Simulation summary

PBE+D4 run on trigonal Se (P3221), at 1 GPa finished: calculated energy gap = 0.3 eV [observed: Se (P3121) at ambient pressure: band gap 1.8 eV (298 K)]
RPBE run on YTaO₄ (P4̄m2, No. 115) finished: calculated energy gap = 2.4 eV [observed: YTaO4 (phase not stated): optical gap 5.0 eV (luminescence excitation spectrum)]
PBEsol run on Hf₄CN₃ (I4/mmm, No. 139), at p = 4 GPa finished: calculated energy gap = 0.0 eV
PBEsol run on ZnSiN2 (R3m), on the lattice of ZnGeN2 finished: calculated energy gap = 0.2 eV